First-principles data

Pd8AuSn6 (0001) [R-3] (t_film = 10.9 Å) was studied in r²SCAN (remark: doubtful), where its density of states within about 0.2 eV of the Fermi level equals 0.378 states/eV per atom.

Within PBEsol, TiTaSb [I4/mmm] (remark: without LO-TO splitting) is found to have a top optical phonon of 249 cm-1.

Ta2Co6B [Fm-3m] was studied in MACE-MPA-0 (machine-learned potential), where its shear modulus (Hill average) equals 116.7 GPa, its Young's modulus (Hill average) equals 301.8 GPa, its elastic constant C11 equals 383.3 GPa, its elastic constant C12 equals 172.6 GPa, its elastic constant C44 equals 125.0 GPa and its Poisson's ratio (Hill average) equals 0.293.

Sc4Ni2ZnGa [R-3m] was studied in HSE12, where its density of states within about 0.4 eV of the Fermi level equals 0.477 states/eV per atom.

Within PBEsol, neutral antisite Au on the Cs sublattice in CsAuTe [Pmma] (24-atom supercell, referenced to the pure elements) is found to have a defect formation energy of 2.81 eV.

InBiSe2 [Cm] was studied in PBEsol, where its lattice constant a equals 7.174 Å, its lattice constant b equals 4.143 Å, its lattice constant c equals 7.973 Å, its density equals 7.080 g/cm³, its mean distance to the nearest neighbour equals 2.968 Å and its mean distance from Se to its 6 nearest neighbours equals 3.059 Å.

An In-for-Si substitution in LaPdZn2Si [Imm2] (doped with 20% indium) was studied in rev-vdW-DF2, where its density of states within about 0.4 eV of the Fermi level equals 0.512 states/eV per atom.

Within WC, Y3NiPtAg3 [P-62c] (remark: doubtful: it includes the strain energy of another functional's geometry) is found to have an energy of formation of -0.54 eV/atom.

Within LDA, Mo3VSe7Te [Cm] (remark: doubtful: it includes the strain energy of another functional's geometry) is found to have an energy of formation of -0.62 eV/atom.

Within HSE06, SnSi [P63/mmc] is found to have a calculated band gap of 0.84 eV.

Within r²SCAN, a Ni-for-Mn substitution in L21 MnPd2In (1-in-8 replacement) is found to have a lattice constant a of 6.355 Å, a mean distance from the doped site to its 8 nearest neighbours of 2.728 Å and a change in volume per atom of -0.958 %.

Within PBEsol, HfTi3P2 (100) [I4mm] (t_film = 3.6 Å) is found to have a surface energy of 2.22 J/m2.

A Re-for-Ge substitution in thortveitite-type In2Ge2O7 (1-in-8 replacement) was studied in HSE06 (remark: doubtful: the moment doesn't fit the electron count, so bands are partly filled on this k-mesh), where its calculated widest gap near the Fermi level equals 2.890 eV, its calculated gap between filled and empty levels equals 0.000 eV, its net spin moment of the cell equals 1.5 μB and its largest spin moment on one atom equals 0.771 μB. In the lab, undoped In2Ge2O7 (C2/m) shows a band gap of 4.43 eV.

A Cd-for-Mg substitution (next to 1 Mg, 3 Ru and 12 Zn) in Mg3RuZn8 [P3m1] (1-in-9 replacement) was studied in r²SCAN, where its substitution energy equals 0.76 eV.

Within OFR2, the (100) surface of La4CoCl5 [C2/m] (16.0 Å film) is found to have an ionization energy of 2.50 eV.

Within BEEF-vdW, neutral antisite Ni on the Cu sublattice in Ni2CuAl2 [R3m] (35-atom supercell) is found to have a density of states within about 0.4 eV of the Fermi level of 0.560 states/eV per atom.

Within PBEsol, CsRbPuO2Br4 [Cm] (remark: doubtful) is found to have a calculated band gap of 0.00 eV.

RbLiRhF6 (11-20) [P312] (t_film = 5.3 Å) was studied in r²SCAN+rVV10, where its net moment equals 0.11 μB/atom.

Within HSE06, a Nb-for-W substitution in D019 WIr3 (1-in-6 replacement) is found to have a density of states within about 0.4 eV of the Fermi level of 0.407 states/eV per atom.

A P-for-N substitution (site 3 of 5) in Hf3Nb4C2N5 [P1] (1-in-10 replacement) was studied in LDA (remark: doubtful: it includes the strain energy of another functional's geometry), where its substitution energy equals 4.43 eV.

Within r²SCAN, a neutral Se vacancy (next to 6 Pb) in Pb3Sn2S3Se2 [Cm] (30-atom cell) is found to have a mean outward shift of the defect site's first shell of neighbours of -0.199 Å and a largest shift of a host atom of 0.465 Å.

Within r²SCAN, neutral antisite Rh on the Sc sublattice in ScRh2NiB [P4/mmm] (30-atom supercell) is found to have a mean outward shift of the defect site's first shell of neighbours of -0.024 Å and a largest shift of a host atom of 0.037 Å.

Within HSE12, a (10-10) film of Mg3Y2Au4 (about 8 Å thick (on the ordered crystal's own axes), with Ag for the outermost Au) is found to have a calculated band gap of 0.00 eV.

Within PET-OMat-S+D3(BJ) (machine-learned potential), Fe substituting for Cu in stannite Cu2ZnGeS4 [I-42m] (1 in 10) is found to have a substitution energy of 0.48 eV.